Calculated properties

## trigonal Ag$_{6}$Sn$_{5}$Se$_{8}$ (space group P3m1)
PBE results
density: 6.46 g/cm³
energy above competing phases: 42 meV/atom
cohesive energy: 2.97 eV/atom

## monoclinic CsSnVSe$_{4}$ (space group P2$_{1}$)
PBE results
density: 4.20 g/cm³
energy above competing phases: 3 meV/atom
cohesive energy: 3.59 eV/atom

## tetragonal KSbF$_{6}$ (space group P4$_{2}$/mcm)
r2SCAN results
density: 3.43 g/cm³
energy above competing phases: -241 meV/atom
cohesive energy: 3.86 eV/atom
experiment: KSbF6 (cubic, Ia-3): density 3.457 g/cm³

## tetragonal Sr$_{2}$MnGaO$_{5}$ (space group P4/mmm)
r2SCAN+U results
density: 5.51 g/cm³
energy above competing phases: 95 meV/atom

## ZrCoH3 (space group Cmcm), no spin
PBE results
density: 6.44 g/cm³
cohesive energy: 4.01 eV/atom
states at Fermi level: 0.54 per eV per atom
experiment: ZrCoH3 (Cmcm): density 6.5 g/cm³

## AcTaO4 (space group C2/c)
r2SCAN results
density: 8.80 g/cm³
cohesive energy: 7.31 eV/atom

## monoclinic K$_{3}$TlAc$_{4}$Se$_{8}$ (space group C2/m)
r2SCAN+rVV10 results
density: 5.70 g/cm³
energy above competing phases: 8 meV/atom
cohesive energy: 4.61 eV/atom

## orthorhombic CuFeSiO$_{4}$ (space group Imma)
r2SCAN+U results
density: 5.02 g/cm³
energy above competing phases: 122 meV/atom

## Rb2NaCrF5 (space group P4/mmm)
r2SCAN+U+rVV10 results
density: 3.75 g/cm³
energy above competing phases: 110 meV/atom

## monoclinic NaSr$_{2}$IO$_{6}$ (space group P2$_{1}$/c)
r2SCAN results
density: 5.17 g/cm³
energy above competing phases: -57 meV/atom
cohesive energy: 4.30 eV/atom

## monoclinic Li$_{5}$Tm$_{3}$Mg$_{2}$N$_{6}$ (space group C2)
r2SCAN results
density: 6.39 g/cm³
energy above competing phases: 69 meV/atom

## orthorhombic HfTaB$_{4}$ (space group Immm)
r2SCAN results
density: 11.79 g/cm³
cohesive energy: 7.40 eV/atom
states at Fermi level: 0.21 per eV per atom

## rhombohedral CaTiO$_{3}$ (space group R3c)
r2SCAN+U results
density: 3.98 g/cm³
energy above competing phases: 12 meV/atom
experiment: CaTiO3 (Pnma): density 3.98 g/cm³ (298 K)

## triclinic CdCrO$_{3}$(SO$_{4}$) (space group P-1)
r2SCAN results
density: 3.28 g/cm³
cohesive energy: 4.30 eV/atom

## MnCrSe2 (space group P-3m1)
PBE results
density: 5.99 g/cm³
energy above competing phases: 102 meV/atom
cohesive energy: 3.67 eV/atom
states at Fermi level: 0.59 per eV per atom

## trigonal CsV(SO$_{4}$)$_{2}$ (space group P-3)
r2SCAN+U results
density: 3.40 g/cm³
energy above competing phases: -49 meV/atom